Formula, System, Theory, Remark, Gibbs energy barrier at 25 °C (largest rise from the reactants or any minimum reached first) [kJ/mol]
Si–N bond cleavage by HF at SiF2-NH in the SiF2NH(SiH2NH) ring (silicon nitride cluster model) in aqueous solution, "3 additional explicit H₂O, etchant at 1 mol L⁻¹, alternative pathway (associative) rather than the lowest found", DLPNO-CCSD(T)/CBS//B3LYP-D4 plus ωB97M-V/SMD solvation, this method missed its lab check; ωB97M-V's Si-N barriers are far below those from measured etch rates, 47.0